Compound, Space group, Case, Method, Remark, Result
LaPt3P, P4mm, -, r²SCAN, -, room-temperature resistivity 45.6 μΩ-cm
Cs2CaTe2, Ibam, -, HSE06, -, calculated band gap 2.96 eV
MnAg2AuS4, I-42m, -, r²SCAN, -, average DOS within approximately ±0.4 eV of the Fermi level 0.496 states/eV per atom; degree of spin polarisation around EF 46.95 %; max. Γ phonon freq. (computed cell) 357.2 cm^-1; maximum site-projected spin moment 3.057 μ_B
Sc2Ru4ZnGa, P4/mmm, -, r²SCAN, -, room-temperature resistivity 43.4 μΩ-cm
HgCd3STe3, R3m, -, r²SCAN, -, enthalpy of formation -0.50 eV atom⁻¹
Mg2Pt, I4/mcm, on the lattice of Mg2Ni, LDA, -, calculated band gap 0.00 eV
In3GaSe4, R3m, uniaxially strained by +1.6% along [11-20], r2SCAN+D3(BJ)-ATM, -, atomic volume 28.6 Å³ per atom
Pb2MgSnTe4, P2/m, -, r²SCAN, doubtful, electron effective mass 0.23 m_0
Cd4HgSTe4, R3m, -, PET-OMAD-S (machine-learned potential), without LO-TO splitting, highest optical phonon frequency at Γ 262 cm^-1
NaTlS2, R3m, -, GGA-PBEsol, without LO-TO splitting, highest optical phonon frequency at Γ 257 cm^-1
RbIF, I4/mmm, -, LDA, -, atomic volume 27.4 Å³ per atom
Ca8N2Sb2TeSe, Amm2, -, HSE06, without LO-TO splitting, highest optical phonon frequency at Γ 470 cm^-1